BAs (F-43m) (in shear on (111) along [1-10], other stresses relaxed) was studied in DFT (r2SCAN), where its d_min(B–As) at peak stress (neighbor pairs of the unstrained lattice) equals 2.02 Å and its maximum B–As bond length at peak stress (bonds as defined in the unstrained crystal) equals 2.20 Å.